Computed values

Compound; Space group; Case; Functional; Remark; Result
otherwise H-terminated Si(001)-(2×1); -; "reaction SnCl4(g) → SnCl3* + Cl* (dissociative adsorption; SnCl3 goes to the Ge atom and Cl to the Si atom) at neighbouring atoms of two dimers in one row (bare Si and bare Ge), 2.36 nm² surface cell"; RPBE//r²SCAN+rVV10; not checked against measurements; "adsorption energy before reaction (negative if bound) 0.17 eV; reaction energy (from the separated reactants to the product) -2.28 eV"
gaseous SiHCl2⁺; -; singlet, cation of: dichlorosilyl radical; ωB97X-D3(BJ); -; "harmonic wavenumber (mode 1 of 6 in ascending order) 207 cm-1; harmonic wavenumber (mode 2 of 6 in ascending order) 538 cm-1; harmonic wavenumber (mode 3 of 6 in ascending order) 603 cm-1; harmonic wavenumber (mode 4 of 6 in ascending order) 744 cm-1; harmonic wavenumber (mode 5 of 6 in ascending order) 830 cm-1; harmonic wavenumber (mode 6 of 6 in ascending order) 2371 cm-1"
Ga1 In1 O4 Zn1; R3m, rhombohedral; Au in an interstitial position (Auᵢ), atoms exchanged with reservoirs of the pure elements; rev-vdW-DF2 with HSE06 band edges; "a lower state may be missing; not checked against measurements"; "formation energy with Fermi level in mid gap 3.16 eV; most stable charge with Fermi level in mid gap 1 e"
the gas-phase reaction TiCp2Cl2 + NH3 → TiCp2Cl(NH2) + HCl; -; -; ωB97M-V//PBE0-D3(BJ); not checked against measurements; "reaction enthalpy at 298 K 81.4 kJ/mol; Gibbs energy of reaction at 298 K and 1 bar 82 kJ/mol; Gibbs energy of reaction at 500 K and 1 bar 82 kJ/mol; Gibbs energy of reaction at 700 K and 1 bar 81 kJ/mol"
CH₃N(a) → CH₃(a) + N(a) on the Mo(111) facet; -; -; harmonic transition-state theory on rev-vdW-DF2; this method missed its lab check on barriers; "log10 of the forward rate constant in s⁻¹ (200 °C) 2.6; log10 of the forward rate constant in s⁻¹ (300 °C) 4.4; log10 of the forward rate constant in s⁻¹ (400 °C) 5.7; log10 of the backward rate constant in s⁻¹ (300 °C, per site at unit coverages) -1.9"
dissociative electron capture by Zr(NH₂)₄ in the gas phase giving Zr(NH₂)₃ + NH₂⁻; -; -; ωB97M-V//ωB97X-D3(BJ); not checked against measurements; thermochemical threshold energy at 0 K 3.60 eV
quartz (SiO₂); P3₂21, trigonal; C–B defect pair (C_{O}–B_{Si}), spin-1/2 center with charge 0 and roughly C1 symmetry; r²SCAN on HSE06 geometries; -; "net spin on all the B atoms 0.01 electrons; net spin on all the C atoms 0.74 electrons; net spin on all the O atoms 0.21 electrons; net spin on all the Si atoms 0.04 electrons"
isolated neutral Ne–Te atom pair; -; lowest state found, φ defined by V(r) = (Z_1Z_2e²/4πε_0r)φ(r); scalar-relativistic r²SCAN; not checked against measurements; "screening function (1.8 Å apart) 0.000864; screening function (2 Å apart) 0.000607; screening function (2.2 Å apart) 0.000355; screening function (2.4 Å apart) 0.000195; screening function (2.6 Å apart) 0.000103; screening function (2.8 Å apart) 5.08e-05"
rocksalt MgO; -; oxygen divacancy (V_{O}–V_{O}), ground-state structure at each charge state q; HSE06 hybrid DFT; not checked against measurements; "lowest principal value of the elastic dipole (positive if it expands the crystal) (charge 0) 4.2 eV; middle principal value of the elastic dipole (positive if it expands the crystal) (charge 0) 4.2 eV; highest principal value of the elastic dipole (positive if it expands the crystal) (charge 0) 4.5 eV"
reaction Si3H8* → SiH3SiH2* + SiH3* on Si-terminated C54-TiSi2(111) precovered with 10.3 Cl per nm²; -; surface cell area 1.36 nm²; rev-vdW-DF2; "this method missed its lab check on clean surfaces' barriers; the layer has a lower arrangement that the search missed; the saddle has no imaginary mode on a rigid slab; the surface itself rearranges; counts from the reactant's rearranged layer; the top may be too high, as its layer is in a higher form than the reactant's; may include a further rebuilding of the surface; it binds differently on the clean surface"; energy of the transition state less that on the clean surface, both relative to the gas 2.38 eV
HI* + O* → OH* + I* on Ru(0001); -; -; RPBE//rev-vdW-DF2; -; activation barrier from the separately adsorbed reactants 0.07 eV
amorphous In-Ga-Zn-O (In:Ga:Zn = 3:1:1); -; "In atom (bonded to 6 O; 3.68 Å from the defect) at interstitial H (charge -1; as a hydroxyl; nearest metals In at 2.4 Å, In at 2.5 Å, In at 2.9 Å, Ga at 2.9 Å and Ga at 3.3 Å)"; r2SCAN meta-GGA; "such values missed their lab check, which had only other elements; a learned potential made the glass; metals trap two of the electrons, and in HSE06 such forms are almost never as stable as charge +1"; "quadrupole coupling C_Q of ¹¹⁵In -382 MHz; field-gradient asymmetry η 0.81"
w-AlN; -; Co atom occupying an Al lattice site (Co_{Al}), orientation-averaged, defect charge -1, spin moment 3 μB, concentration 1·10²⁰ cm⁻³, neglecting scattering by free electrons and holes; r²SCAN + T-matrix and Boltzmann transport; "this method missed its lab check on dopants that give free carriers; leaves out scattering by the defect's spin or reorientation"; lattice thermal conductivity at 300 K (with only the defect's mass change) 219 W/(m K)
beta-Si₃N₄; -; Si–O defect pair (Si_{N}–O_{N}), ground-state structure at each charge state q; HSE06 hybrid DFT; "the supercell may bias an open shell's anisotropy; a charge isn't stable at this strain; not checked against measurements"; transition level above the valence band top at +2% biaxial strain in the (001) plane (-1/-2) 3.848 eV
B31 NiSi; -; Mo atom occupying a Ni lattice site (Mo_{Ni}); RPBE; not checked against measurements; "relaxation volume 8.6 Å³; slope of the formation energy with tensile biaxial strain in the (001) plane -30 meV/%; slope of the formation energy with tensile strain under uniaxial stress along [100] -68 meV/%"
diamond cubic Si; -; substitutional F (F_{Si}); G₀W₀@r²SCAN + r²SCAN relaxation energies; "not converged with the cell's size; not checked against measurements"; "transition level above valence band (+1/0) 0.61 eV; transition level above valence band (0/-1) 1.14 eV"
the gas-phase reaction Al(CH3CH(CH3)O)(CH3)2 + HOSiH2OSiH2OH → Al(OSiH2OSiH2OH)(CH3CH(CH3)O)(CH3) + CH4; -; "path: direct proton transfer from the second OH; second reactant: a molecular model of a pair of neighbouring silanols; surface modeled: silica"; r²SCAN-D4//ωB97X-D3(BJ); not checked against measurements; transition-state enthalpy at 298 K (relative to the separated reactants, singlet path, step 2 of 2) -161.7 kJ/mol
diamond-cubic Ge; Fd-3m; B on Ge's site next to interstitial H, at the measured lattice, charge 0, atom: B with 1 H at 1.31 Å and 3 Ge at 2.12 to 2.13 Å, part of the defect; HSE06 ΔSCF on r²SCAN geometries; "such values missed their lab check, which had only other elements; one k-point can split like atoms by about 0.3 eV"; core-level B 1s binding-energy shift (relative to B on Ge's site at charge -1) 0.44 eV
aqueous cleavage of the Sb-O bond of Sb(OH)2-OSb(OH)2 (a cluster model of the native oxide of a III-V compound of Sb) by H3PO4; -; plus 3 explicit H2O, etchant conc. 1 M, proceeding associatively on a path other than the lowest found; PBE0-D3(BJ)/SMD//B3LYP-D4; "this method missed its lab check; rough, as a constrained structure stands in for a saddle"; Gibbs energy barrier at 25 °C (largest rise from the reactants or any minimum reached first) 18.8 kJ/mol
wurtzite ZnO; P63mc; vacancy of O, charge 0, atom: O with 4 Zn at 1.96 to 1.98 Å, 5.2 Å from the defect; PBEsol ΔSCF on r²SCAN geometries; such values missed their lab check; core-level O 1s binding-energy shift (relative to the perfect crystal) 0.04 eV
gas-phase reaction Zr(NMe2)3(OiPr) → Zr(NMe2)3 + OiPr; -; -; PBE0-D3(BJ); -; "Zr-O distance to the leaving ligand in the reactant 1.945 Å; total Wiberg-Mayer bond order to the leaving ligand 0.92; relaxed force constant of the bond that breaks 325 N/m; Bader charge on the leaving ligand in the reactant -0.67 e; electronic dissociation energy to unrelaxed fragments 508 kJ/mol"
hydrolytic Ge–Ge scission of GeH(SiH₃)₂-GeH₃, a cluster model for SiGe, in water; -; +3 explicit H2O, pure H2O, direct, no adduct; PBE0-D3(BJ)/SMD//B3LYP-D4; "this method missed its lab check; in ωB97M-V/SMD it lies below a neighboring minimum, so is no barrier from that side"; Gibbs energy of the second transition state relative to the separated reactants (H transfer, 25 °C) 156.6 kJ/mol
unsupported 6-cation-layer HfO₂ (010) slab cleaved from the monoclinic P21/c phase; -; NH₃ coverage of 1 per 26 Å² on each side; r²SCAN+rVV10; not checked against measurements; "mean bond length of OH bound to 2 cations (at the surface) 2.15 Å; mean Bader charge of OH bound to 2 cations (at the surface) -0.69 e"
Nb; Im3̄m, cubic; Co solute; r2SCAN meta-GGA; this method missed its lab check on differences between solutes; equilibrium activation energy of diffusion by vacancies, from its most stable site 3.94 eV
the reaction AlH2* → AlH* + H* on Al-terminated Al3Ti(110); -; -; rev-vdW-DF2; this method missed its lab check; activation barrier from the adsorbed reactant 0.30 eV
amorphous In-Ga-Zn oxide (In:Ga:Zn = 2:2:1); -; "Ga atom (neighbours O at 1.80, 1.85, 1.87 and 1.88 Å; nearest metal Zn at 3.02 Å), defect-free, quenched sample 7"; r2SCAN meta-GGA; "not checked against measurements; a learned potential made the glass"; initial-state Ga 1s binding-energy shift (relative to its element's mean in the defect-free film) -0.50 eV
the gas-phase dissociative ionization e⁻ + TaO(NH2)2 → TaO(NH2)⁺ + NH2 + 2 e⁻; -; -; PBE0-D3(BJ)//ωB97X-D3(BJ); not checked against measurements; thermochemical threshold energy at 0 K 11.73 eV
dissociative electron ionisation of an isolated VF molecule (products: V, F⁺, 2 e⁻); -; -; PBE0-D3(BJ)//ωB97X-D3(BJ); "not checked against measurements; a ground state's spin is unsure"; thermochemical threshold energy at 0 K 23.35 eV
the reaction CH3N(CH3)CH2C(CH3)O* → CH3N(CH3)CH2C(CH2)O* + H* on Ni-terminated δ-Ni2Si(100) (axes b < a < c); -; -; optB88-vdW//rev-vdW-DF2; not checked against measurements; reaction energy (each species adsorbed separately) -0.07 eV
tantalum at a Σ5 coincidence-site-lattice symmetric tilt boundary in fcc Rh, (310) plane and [001] tilt axis; -; on Rh sites, solute coverage 4.38 atoms/nm²; LAK + Landauer transport; "the same calculation in r2SCAN missed its lab check on pure metals' clean boundaries; may not be converged"; "specific resistance added to the clean boundary's 0.16 fΩ m²; specific resistance 0.662 fΩ m²; mean electron reflection probability 61.2 %; Landauer conductance per area 0.9244 ×10¹⁵ S/m²"
clean NiAl(110) surface after uptake of 1.1 I atoms/nm²; -; 0.92 nm² surface cell; r²SCAN+rVV10; -; "mean Bader charge (added I bonded to 2 Ni) -0.45 e; mean I-Ni bond length (added I bonded to 2 Ni) 2.639 Å"
gaseous Pt(C2H4)(CO)3; -; name: tricarbonyl(ethylene)platinum; ωB97M-V without VV10//ωB97X-D3(BJ); not checked against measurements; mean static electronic polarizability 16.0 Å³